Task: estimate the DFT-r2SCAN result for Ba₂HfS₄ [I4/mmm] (remark: or more).
Answer: effective electron mass mn* in the direction of largest mass 50 mₑ

Q: What does DFT-r2SCAN give for Cs₃K₂ThP₃ [C2/m]?
A: The volume is 39.7 Å3/atom.

Task: estimate the HSE06+D3 result for Bi3TeCl7 [P3m1].
Answer: calculated VBM–CBM gap 3.04 eV

Task: estimate the DFT-r2SCAN result for RaCO3 [Pmmn].
Answer: ρ_calc 6.64 g/cm3, signed distance to the hull of all other phases (positive above) 34 meV per atom and E_coh per atom 5.87 eV atom⁻¹

Task: estimate the r²SCAN+rVV10 result for KNbCl₆ [R-3].
Answer: dn_avg/dP 76.38 10⁻³ per GPa, highest AO figure of merit for longitudinal acoustic waves 176.77 10⁻¹⁵ s³/kg and maximum n⁷p²/(ρv) for Brillouin scattering 1301 10⁻⁹ m² s/kg

Q: What does DFT-PBE give for TiMo [Cmmm]?
A: The E_form is -0.08 eV atom⁻¹.

Task: estimate the PBEsol, at 0 K, by one route result for KNaSn2O3 [P1].
Answer: spontaneous electric polarisation (Ps) 2.3 μC cm⁻²

Q: What does r²SCAN+rVV10 give for hexagonal LiSrPO4 [P63]?
A: The total magnetic moment per atom is 0.00 μB per atom.

Q: What does DFT-r2SCAN give for WTc₃AlB₄ [Imm2]?
A: The total magnetic moment per atom is 0.00 μB per atom.

Task: estimate the r²SCAN+rVV10 result for Rb3NbTe4 [Cmc21].
Answer: E_form -0.96 eV atom⁻¹

Q: What does perturbation theory (r²SCAN) give for BeICl [P4₂/nmc] (temperature: 300, bands: hse06, carriers: holes, doping: 19)?
A: The ε∞ (AMSET input) is 3.4.

Task: estimate the DFT-r2SCAN result for Ni₂PdZn₂ [I4/mmm].
Answer: E_form -0.28 eV atom⁻¹

Q: What does DFT-r2SCAN give for CsVWO₆ [P4₁] (remark: without LO-TO splitting)?
A: The highest Γ-point phonon frequency is 962 cm-1.

Q: What does DFT-HSE06 give for rhombohedral YOCl?
A: The calculated VBM–CBM gap is 5.78 eV.

Experiment gives ThSe2 (Pnma) a density of 8.5 g/cm³ (orthorhombic, 298 K).
Task: estimate the rev-vdW-DF2 result for ThSe₂ [Pnma].
Answer: ρ_calc 8.50 g/cm3 and signed distance to the hull of all other phases (positive above) -70 meV per atom

Task: estimate the DFT-HSE06 result for KNbO₂F₂ [P2₁/m].
Answer: calculated lowest direct bandgap 5.32 eV

Task: estimate the DFT-r2SCAN result for LiZn₂GaO₄ [I-42m].
Answer: conduction-band effective mass 0.31 mₑ

Q: What does DFT-r2SCAN give for KLiHfTe₃ [P2₁/m]?
A: The static relative permittivity is 18.2.

Task: estimate the DFT-r2SCAN result for La₄N₃ [Pm-3m].
Answer: ρ_calc 6.77 g/cm3, signed distance to the hull of all other phases (positive above) 51 meV per atom, E_coh per atom 5.58 eV atom⁻¹ and electronic DOS g(EF) 0.31 per eV per atom

Q: What does DFT-HSE06 give for UO₂Br₂ [I4/mmm]?
A: The calculated VBM–CBM gap is 2.19 eV.

Task: estimate the r²SCAN+rVV10 result for TlAuI2 [R-3m].
Answer: total magnetic moment per atom 0.00 μB per atom

Q: What does r²SCAN+rVV10 give for Li2SnO2 [C2/c]?
A: The volume is 12.0 Å3/atom.

Q: What does r²SCAN, of the electrons alone, at long wavelengths give for RbBr₃ [R-3m]?
A: The birefringence Δn is 0.759 and the refractive index is 1.931.

Q: What does DFT-r2SCAN give for KLaF₄ [Cm]?
A: The ρ_calc is 4.55 g/cm3, the signed distance to the hull of all other phases (positive above) is -33 meV per atom and the E_coh per atom is 5.40 eV atom⁻¹.